Computed values

formula	system	method	remark	result
a-InGaZnO4, initially bare, with O swapped for 2 F at 0.9 nm⁻²	recoil ejection of GaF from the surface, kick along the outward normal to the group GaF as a whole with ligands that it shared with its neighbours, which has 3 Ga-O, 1 Ga-F and 1 F-In bonds to the surface and whose Ga lies 1.48 Å below the highest atom, 1.16 nm² cell at 0 K	DFT-r2SCAN	not checked against measurements; a learned potential made the glass	frozen-atom removal energy (to take neutral GaF far away with every atom frozen) 9.05 eV
bare monoclinic HfO2(-111)	recoil ejection of Hf from the surface, kick 50° from the outward normal at a random open azimuth to the Hf atom, which has 6 Hf-O bonds to the surface and lies 0.91 Å below the highest atom, 1.31 nm² cell at 0 K	RPBE on r2SCAN geometries	not checked against measurements	frozen-atom removal energy (to take neutral Hf far away with every atom frozen) 22.29 eV
monolayer of MoS2, then modified (S replaced by 2 O: 5.7 per nm²)	recoil ejection of SO2 from the surface, whole SO2 group kicked along the outward surface normal, 2 S–O bonds to the surface, group's S atom 0.71 Å below the topmost atom, 1.40 nm² cell, 0 K	DFT-r2SCAN	not checked against measurements	frozen-atom removal energy (to take neutral SO2 far away with every atom frozen) 4.01 eV